r2SCAN+rVV10 gives Zn_4 cluster on graphene (most stable isomer lying flat on the surface) a minimum Zn–Zn distance within the cluster of 2.65 Å, a shortest interatomic distance to C in the surface of 3.41 Å, a cluster charge by Bader (QTAIM) partitioning of 0.07 e, a sum of the Hirshfeld spin moments of the cluster atoms of 0.0 μ_B and an adhesion energy from a single-point free-cluster reference at the supported geometry (positive if bound) of 0.63 eV.
LAK on r2SCAN geometries predicts that an In atom (bonded to 6 O; 3.27 Å from the defect) at an O vacancy with one H 2.6 Å away (charge -1; as H on metal; the missing O was bonded to 3 In; the metals nearest to the vacant site are In at 1.5 Å, In at 2.0 Å, In at 2.3 Å, Ga at 3.1 Å and Zn at 3.2 Å) in amorphous 2:3:1 indium-gallium-zinc oxide (remark: such values missed their lab check, which had only other elements; a learned potential made the glass; metals trap two of the electrons, and in HSE06 such forms are almost never as stable as charge +1; the sign means little, as η is near 1) has a ¹¹⁵In NQCC (C_Q) of 148 MHz.
HSE06 on r2SCAN+rVV10 geometries predicts that a free-standing (101) slab of polar orthorhombic (Pca21) ZrO2 with 8 cation layers (P ∥ c, 3 O exchanged for 2 N, 1 × per face per 37 Å² surface cell, face polarity taken from the as-cut film) (remark: not checked against measurements; the film left that phase as it relaxed, and what it became depends on the search; the bare film is only metastable) has a substitution energy relative to the bare film per 3 O replaced with 2 N, with NH3 as reactant and H2O as product (negative if favourable) of 3.473 eV.
r2SCAN+rVV10 gives the etch step (*Ge)3GeH + F(g) → (*Ge)3Ge• + HF(g) (F• taking H) on H-terminated Ge(111) (one H per surface Ge atom) (1.25 nm² supercell) (remark: this method missed its lab check on barriers; a lower path may exist; no saddle was found; semilocal DFT tends to lower or remove radicals' barriers) a reaction barrier relative to the initial structure of the pathway of 0.00 eV.
harmonic transition-state theory on optB88-vdW//rev-vdW-DF2 predicts that the reaction C2H4* → 2 CH2* on Al/Cu-terminated θ-CuAl2(101) (remark: the same calculation in rev-vdW-DF2 missed its lab check on barriers; the saddle has no imaginary mode on a rigid slab) has a base-10 logarithm of the forward reaction rate constant in s⁻¹ at 200 °C of 3.3, a base-10 logarithm of the forward reaction rate constant in s⁻¹ at 300 °C of 5.0, a base-10 logarithm of the forward reaction rate constant in s⁻¹ at 400 °C of 6.2, a log10 of the reverse reaction rate per site in s⁻¹ at unit coverages and 300 °C of 7.4 and a log10 of the reactive sticking probability at 300 °C of -6.9.
ωB97M(2) with measured sublimation enthalpies and rev-vdW-DF2's formation energy of the solid gives the reaction NiCp(NO)(g) + 2 SiH2I2(g) → NiSi(s) + CpH(g) + SiI4(g) + 1/2 H2(g) + 1/2 N2(g) + H2O(g) (remark: the same calculation in ωB97M-V missed its lab check) an enthalpy of reaction at 298 K of -3.34 eV.
rev-vdW-DF2 predicts that InMe3 adsorbed on bare Ru(10-10) (coverage 1.09 per nm², reacted: split into InCH3 (on Ru) and 2 × CH3 (on Ru), 2 In-C bonds opened) has a shortest bond length between an In atom of the adsorbate and an Ru atom of the surface of 2.79 Å.
HSE gives Be_B-V_N in zinc blende boron nitride (charge -1, spin 1/2, about Cs symmetry, nucleus: B with 4 N at 1.56 to 1.57 Å, 2.5 Å from the atom with the most spin) a ¹¹B nuclear quadrupole coupling eQV_zz/h of -0.12 MHz, a site spin magnetisation (Voronoi-cell integration) of 0.012 electrons, an atomic s spin population ρ_s (PAW sphere) of 0.002 electrons and a p-orbital spin population in the atom's PAW sphere of 0.006 electrons.
r2SCAN with semicore states predicts that an In atom (bonded to 6 O at 2.07 to 2.29 Å) in amorphous In-Zn mixed oxide with a molar In-to-Zn ratio of 2:1 (quenched sample no. 8, free of defects) (remark: such values missed their lab check, which had only other elements; a learned potential made the glass) has a ¹¹⁵In NQCC (C_Q) of 151 MHz.
r2SCAN+rVV10//rev-vdW-DF2 gives the reaction Ti(N(CH3)2)3Cp(g) + N2H4(g) → TiN(s) + CpH(g) + HN(CH3)2(g) + 2 CH3NCH2(g) + 1/2 H2(g) + NH3(g) (remark: this method missed its lab check, putting depositions too far uphill) a reaction energy from total electronic energies of 0.07 eV, a thermodynamic driving force as ΔG of reaction at 200 °C, each gas at 1 bar of -2.84 eV, a thermodynamic driving force as ΔG of reaction at 300 °C, each gas at 1 bar of -3.36 eV and a thermodynamic driving force as ΔG of reaction at 400 °C, each gas at 1 bar of -3.88 eV.
LDA on r2SCAN+rVV10 geometries gives ferroelectric orthorhombic (Pca2_1) Hf0.5Zr0.5O2(001) sandwiched between short-circuited Si-terminated CoSi2(001) electrodes (8 cation planes thick, ordered alloy, fluorite-type CoSi2 strained to fit the film, abrupt single-domain model, polarization counted from cubic fluorite, with 1/2 O added for each outermost cation at its top interface) (remark: not checked against measurements; the electrode is strained by up to 5.1%) a ΔΦ_Bn (mean of top and bottom interfaces, up minus down polarization) of -0.77 eV and a net energy change on reversing the polarization from down to up of -0.03 J/m^2.
rev-vdW-DF2 predicts that NbCl5(ads) on NbSi2(10-12) with Si termination and a precoverage of 13.7 Si/nm² (1.53 nm² surface supercell) (remark: this method missed its lab check on clean surfaces; a ligand has nearly left the adsorbed molecule; it may split as it lands; the layer has a lower arrangement that the search missed; the clean surface was searched harder than the layer) has an adsorption energy penalty vs. the clean surface (positive = weaker binding) of 1.07 eV.
RPBE predicts that a single Hf adatom on Os(0001) (remark: the same calculation in r2SCAN+rVV10 missed its lab check on metal adatoms) has an energy change on adsorbing an isolated atom on the surface (negative if bound) of -6.755 eV.
r²SCAN predicts that Re on Zn's site in zinc-blende ZnSe (F-43m) (remark: this charge state isn't settled) has a nearest-neighbor Re-Se distance (charge state 0) of 2.57 Å and a displacement of Re from the lattice site in charge state 0 of 0.02 Å.
r²SCAN gives ZnO:Pb (P63mc, [Pb] = 2.6×10²¹ cm⁻³, 6.25% of Zn sites) (periodically repeated neutral dopants, lattice constants fixed at the undoped r2SCAN values, no SOC) (remark: not checked against measurements; the conduction band edge is ill-defined) a doping-induced shift of the lowest level of the split conduction band edge of -1.496 eV, a spectral weight of the lowest level formed by splitting of the conduction band edge E_c of 12 %, a ΔE_C on doping, 2nd-lowest sublevel of the split edge of -1.237 eV, an unfolding weight of the second CBM sublevel in order of increasing energy of 33 %, a 3rd-lowest CBM sublevel shift (doped minus undoped) of 0.964 eV and a share of spectral weight in the third-lowest sublevel of the split CBM of 46 %.
r2SCAN+rVV10//rev-vdW-DF2 gives the reaction Rh(CH2CHCHCH2)(Cp)* + O* → Rh(cyclo[CCHCHCHCH])(CH2CHCHCH2)* + OH* on Rh(211) precovered with 7.9 O per nm² (1.78 nm² surface supercell) (remark: the same calculation in rev-vdW-DF2 missed its lab check on clean surfaces' barriers; the barrier may be too high, as the path starts above the reactants' lowest state; the surface itself rearranges; the layer rearranges into a higher form than its reference, and a lower one may exist; the slab's lower magnetic state isn't used; the clean surface's cell may differ in width; it binds differently on the clean surface) a coverage-induced shift of the transition-state energy from its clean-surface value, both relative to the gas phase of 3.01 eV.
LDA predicts that antipolar Pbca-Hf0.5Zr0.5O2 with 3.12% of the host cations replaced by zinc and 1.56% of the oxygen sites left vacant to compensate (-2% biaxial strain relative to the polar phase's (001) plane, lowest-energy orientation for this phase, one Zr16Hf15ZnO63 SQS cell) (remark: not checked against measurements) has a relative energy with respect to the ferroelectric Pca2_1 film of -42.5 meV per formula unit.
ωB97M-V/SMD//B3LYP-D4 with no outer waters predicts that the aqueous [Au(C3H4N2)2(H2O)2]³⁺ ion (square planar, singlet, ligand bound by 2 ring N, protonated at ring N ×2; ligand, in any protonation state: pyrazole) has a HOMO energy of -10.624 eV, a LUMO energy (may be a diffuse state) of -2.405 eV, a Gibbs energy of solvation in a continuum solvent of -1733.8 kJ mol⁻¹ and a total dipole moment (COM origin) of 7.01 D.
r2SCAN molecular dynamics gives one impact of a neutral 50 eV Kr atom on fluorinated monoclinic HfO2(-111), with 18.3 F per nm² (incident along the normal, aimed at a point 0.1 Å from the highest Hf atom, on a line that passes 0.54 Å from F 1.8 Å above the top and 0.10 Å from Hf at the top, slab at 0 K, depths below the host's highest atom, negative above it) (remark: one trajectory, not a mean) a projectile kinetic energy at 43.8 fs of 5.79 eV, a projectile kinetic energy at 55 fs of 2.33 eV, a projectile kinetic energy at 102.1 fs of 3.48 eV, a projectile kinetic energy at 125.1 fs of 3.94 eV, a projectile kinetic energy at 144.7 fs of 4.17 eV and a projectile kinetic energy at 186 fs of 4.24 eV.
r2SCAN+rVV10 predicts that a neutral Te atom on P's site in H-covered GaP(001)-2×2 (one H on each dimer, 1.18 nm² cell) (remark: this method missed its lab check; includes a rearrangement of the surface) has a segregation energy from the ninth atomic layer to the top atomic layer (a covered site) (negative if favourable) of -0.84 eV.
harmonic transition-state theory on rev-vdW-DF2 gives Ir(CH2CHCH2)3(ads) → Ir(CH2CHCH2)2(CH2CCH2)(ads) + H(ads) on Ir(211) at a H precoverage of 5.5 nm⁻² (1.82 nm² surface supercell) (remark: this method missed its lab check on clean surfaces' barriers; any barrier to entering the layer is left out; may be too fast, as any rise to the separated fragments isn't counted) a log10 of the unblocked reaction probability per gas-surface encounter at 300 °C (no blocking by the layer) of 0.0.
r2SCAN with half a core hole gives an O atom (neighbours Zn at 1.94 Å (which has 4 O), Ga at 1.99 Å (4 O), In at 2.10 Å (4 O), Zn at 2.11 Å (5 O); 2.41 Å from the defect) at an O vacancy (charge +2; the missing O was bonded to 1 In, 1 Ga and 1 Zn; nearest metals Zn at 2.5 Å, In at 2.8 Å, Ga at 2.9 Å, Ga at 3.2 Å and Zn at 3.3 Å) in amorphous In-Ga-Zn oxide (In:Ga:Zn = 1:2:1) (1 eV broadening, energy scale calibrated to ZnO's measured peak) (remark: not checked against measurements; a learned potential made the glass) a cross section at the 1st of 2 maxima in the O K-edge NEXAFS spectrum of 1.72 Mb and an oxygen K-edge photoabsorption cross section at peak 2 of 2 of 0.73 Mb.
LAK on r2SCAN geometries predicts that a Zn atom (neighbours O at 1.93, 1.94 and 2.18 Å; H at 1.61 Å; nearest metal Ga at 2.93 Å; 1.61 Å from the defect) at two interstitial H from a split H2 (charge 0; as one H on metal and a hydroxyl; the metals nearest to either H are Zn at 1.6 Å, Zn at 2.5 Å, In at 2.6 Å, In at 2.6 Å and In at 2.8 Å) in amorphous 1:1:2 indium-gallium-zinc oxide (remark: such values missed their lab check; a learned potential made the glass) has a ⁶⁷Zn quadrupole coupling constant (C_Q) of 29.4 MHz and an electric-field-gradient (EFG) asymmetry η of 0.24.
r²SCAN predicts that the 11 O atoms (those within 4 Å of the defect) at interstitial H (charge -1; as H on metal; nearest metals Zn at 1.7 Å, In at 1.9 Å, Zn at 2.7 Å, Zn at 2.8 Å and Zn at 3.0 Å) in amorphous In-Zn mixed oxide with a molar In-to-Zn ratio of 1:5 (remark: not checked against measurements; a learned potential made the glass; usually not the lowest form at this charge; includes a lasting rearrangement of the glass; without the cell's charged background, about 0.2 eV higher per unit of positive charge) has an average initial-state O 1s BE shift vs. the same atoms in the defect-free cell of 0.01 eV.